Formula	Case	Functional	Remark	log10 of the reaction rate per free site in s⁻¹ from the gas phase at 1 Torr and 25 °C	log10 of the reaction rate per free site in s⁻¹ from the gas phase at 1 Torr and 250 °C	log10 of the reaction rate per free site in s⁻¹ from the gas phase at 1 Torr and 600 °C	Base-10 logarithm of the first-order rate constant in s⁻¹ for reaction of the adsorbed reactant at 25 °C	Base-10 logarithm of the first-order rate constant in s⁻¹ for reaction of the adsorbed reactant at 250 °C	Base-10 logarithm of the first-order rate constant in s⁻¹ for reaction of the adsorbed reactant at 600 °C
a-SiO2 with 4.1 F atoms/nm²	etch step (*O)SiF3 + FNO(g) → *ONO + SiF4(g) (FNO breaking the last Si-O back bond; once the site has reacted with 2 HF), initial coordination shell of the reacting Si: 3 F at 1.56, 1.57 and 1.57 Å plus 1 O at 1.60 Å, scissile bond 1.60 Å, supercell area 1.45 nm²	transition-state theory on rev-vdW-DF2//r²SCAN+rVV10	r2SCAN+rVV10 missed its lab check on barriers; a lower path may exist; one patch of a glass that a learned potential made; one site of one small amorphous model; the surface is metastable, as it has a lower form	-4.3	-2.4	-1.1	0.3	4.6	6.9